Simulation summary

HfO₄Zr (space group Pc, no. 7), hydrogen interstitial next to lanthanum on the zirconium site (Hᵢ–La_Zr), polar orthorhombic phase, Hf and Zr in alternate (001) planes, charge 0, atom: O with 1 Hf at 2.02 Å, 1 Zr at 2.07 Å and 1 La at 2.21 Å, 2.2 Å from the defect by PBEsol ΔSCF on r2SCAN geometries (remark: such values missed their lab check) → core-level O 1s binding-energy shift (relative to the same site in the perfect crystal) -0.24 eV, core-level O 1s binding-energy shift (relative to the mean over O's sites in the perfect crystal) -0.46 eV
hexagonal AlCTa₂ (space group P6₃/mmc, no. 194), iridium interstitial (Irᵢ) by optB86b-vdW on r2SCAN geometries (remark: not checked against measurements) → solution energy (against bulk Ir) 0.53 eV